Q: What does r²SCAN give for Cs₂PtHgH₆ (cesium platinum mercury hydride) (space group P3̄m1, No. 164)?
A: The magnitude of CQ(Hg) is 121 MHz and the Hg NQR frequency ν_NQR (highest line) is 60.3 MHz.